{"formula": "MgCuP", "sg": "P6_3mc", "case": "(11-20) slab, 11.8 Å slab", "xc": "sX-LDA", "electron affinity [eV]": 3.18}
{"formula": "Pb2HgS3", "sg": "C2/m", "case": "(100) surface, 18.0 Å film", "xc": "HSE06", "electron affinity [eV]": 3.54}
{"formula": "K5H3F2", "sg": "C2/m", "case": "(010) slab, 5.8 Å slab", "xc": "HSE06", "electron affinity [eV]": 0.73}
{"formula": "RbKS", "sg": "Pnma", "case": "(010) slab, 9.9 Å slab", "xc": "PBEsol", "electron affinity [eV]": 1.35}
{"formula": "ilmenite-type sodium manganese trichloride", "case": "(0001) slab, 12.3 Å slab", "xc": "r2SCAN", "electron affinity [eV]": 3.71}
{"formula": "antifluorite rubidium oxide", "case": "(110) slab, 19.0 Å slab", "xc": "optB86b-vdW", "electron affinity [eV]": 1.76}
{"formula": "Ac2S2Te", "sg": "P-3m1", "case": "(11-20) slab, 9.7 Å slab", "xc": "r2SCAN", "electron affinity [eV]": 2.25}
{"formula": "Sr4Sb2O", "sg": "I4mm", "case": "(100) surface, 4.9 Å film", "xc": "AM05", "electron affinity [eV]": 0.30}
{"formula": "PdN2O6", "case": "free-standing 2D crystal", "xc": "r2SCAN", "electron affinity [eV]": 5.36}
{"formula": "SnAt2", "case": "Al-on-Sn substitution (Al_Sn) in a sheet, on 1 of 12 sublattice sites", "xc": "r2SCAN+rVV10", "electron affinity [eV]": 3.88}
{"formula": "MgZn2Te3", "sg": "Cmc2_1", "case": "(010) slab, 11.4 Å slab", "xc": "HISS", "electron affinity [eV]": 3.03}
{"formula": "NaMoF6", "sg": "Fm-3m", "case": "(001) surface, 4.2 Å film", "xc": "r2SCAN+rVV10", "electron affinity [eV]": 5.21}